DFT results

compound & space group & method & remark & result & experimental value \\
\hline
cubic quadruple perovskite Mn$_7$CaO$_{12}$ & - & r2SCAN+U & - & crystallographic density D$_x$ 5.08 g/cc; energy relative to the most stable decomposition products -6 meV/atom; density of states at the Fermi level 0.12 per eV per atom & - \\
Lu2NiIr3 & R-3m & PBE & - & formation energy per atom -0.75 eV atom⁻¹ & - \\
AlNb$_2$Ti$_2$C$_3$ MAX phase & - & r²SCAN & - & formation energy per atom -0.75 eV atom⁻¹ & - \\
ZnGeI$_4$ & Pm & r2SCAN+D4 & - & calculated offset of the lowest direct gap above the band gap E$_g$ in a free-standing single layer 0.00 eV; single-layer E$_{vac}$ − E$_{VBM}$ (E$_{vac}$ − E$_F$ for a metal) 6.19 eV; work function difference ΔΦ between the two faces of a free-standing layer 0.39 eV; calculated band gap increase from bulk to freestanding monolayer 0.22 eV; areal magnetization of an isolated monolayer 0 μB per nm² & - \\
AuCuRb$_2$Cl$_6$ & C2/m & HSEsol & - & formation energy per atom -1.16 eV atom⁻¹ & - \\
InPt$_2$Lu$_2$ & P4/mbm & PBE & - & cell volume per atom 21.4 Å³ per atom & - \\
TeI$_2$ & Pbca & HSE06 & - & calculated energy gap 1.59 eV & - \\
Cu$_3$Gd$_2$Li$_{15}$ & P4/mmm & PBE & - & maximum magnetic moment on an individual atom 7.01 Bohr magnetons; μ$_{0M}$ 0.00 T; modulus of the electron spin polarization P(E$_F$) 0.0 %; lowest energy among non-FM spin configurations, referenced to FM -18 meV per magnetic atom & - \\
TaCsSe$_3$ & P6$_3$mc & HSEsol & - & calculated smallest direct gap 0.56 eV; crystallographic density D$_x$ 6.09 g/cc; energy relative to the most stable decomposition products 7 meV/atom & - \\
VHfF$_6$ & R-3 & r2SCAN+U & - & formation energy per atom -3.68 eV atom⁻¹ & - \\
SnPbSe$_2$ & R-3m & r²SCAN & - & shear modulus of elasticity 31 GPa; Young's modulus E 77 GPa & - \\
TiCr$_3$O$_6$ & P1 & r2SCAN+U & - & bulk modulus K 223 GPa & - \\
Ca2GeSiN4 & Pc & G0W0 with the Wannier-Mott model (from r2SCAN) & with the binding by the Wannier-Mott model & calculated E$_g$^opt (G0W0+BSE) 4.91 eV & - \\
RbBrF$_4$ & I4/mcm & r2SCAN+rVV10 & - & crystallographic density D$_x$ 3.53 g/cc; energy relative to the most stable decomposition products -61 meV/atom; E$_{coh}$ per atom 2.75 eV atom⁻¹ & - \\
SnBr2 & Pmn21 & rVV10 & - & formation energy per atom -0.79 eV atom⁻¹ & SnBr2 (Pnma): formation enthalpy = -61.4 kcal/mol (298 K) \\
Ag3Mg2F7 & I4/mmm & r²SCAN & - & crystallographic density D$_x$ 5.55 g/cc; energy relative to the most stable decomposition products 23 meV/atom; E$_{coh}$ per atom 3.99 eV atom⁻¹ & - \\
RuK$_2$Sb$_2$ & Ibam & r²SCAN & - & cell volume per atom 34.9 Å³ per atom & - \\
RbZn3Sb3 & Fmmm & r2SCAN+rVV10 & - & cell volume per atom 29.6 Å³ per atom & - \\
BaLaCuSe3 & Cmcm & HSE06 & - & calculated energy gap 2.03 eV & - \\
Pb$_4$TlCs$_3$ & Cmcm & r²SCAN & - & crystallographic density D$_x$ 5.87 g/cc; energy relative to the most stable decomposition products 12 meV/atom; E$_{coh}$ per atom 2.24 eV atom⁻¹ & - \\
MnCoAc$_2$O$_6$ & P-1 & r2SCAN+U & - & crystallographic density D$_x$ 8.96 g/cc; energy relative to the most stable decomposition products -66 meV/atom & - \\
Li$_6$RbSe$_3$ & P-3m1 & r²SCAN & - & net spin moment 0.00 μB/atom & - \\
PdCs$_3$Sb & Cmcm & HSE06 & - & calculated energy gap 0.00 eV & - \\
VRb$_2$Br$_6$ & I4/mmm & r2SCAN+U+rVV10 & - & formation energy per atom -1.40 eV atom⁻¹ & - \\